DFT results

H-transfer step from adsorbed CH<sub>2</sub>C(C)C(CH<sub>2</sub>)CH<sub>2</sub> to the Ru(10-15) surface, CH<sub>2</sub>C(C)C(CH<sub>2</sub>)CH<sub>2</sub>* → CH<sub>2</sub>C(C)C(CH)CH<sub>2</sub>* + H* by RPBE//rev-vdW-DF2 (remark: not checked against measurements) → reaction energy with each species adsorbed separately -0.02 eV
bare molybdenum(110), reaction Mo(NMe2)4 → C8H23MoN4* + H* (by C-H scission; Mo(NMe2)4 = tetrakis(dimethylamido)molybdenum) at a full inhibitor layer of acetic acid (bound by AcOH → C2H3O* + O* + ½ H2; 3.9 per nm²), 1.54 nm² cell by r2SCAN+rVV10 (remark: not checked against measurements; a product has no bond to the surface, and might desorb) → energy change of reaction from isolated reactants to adsorbed products -0.53 eV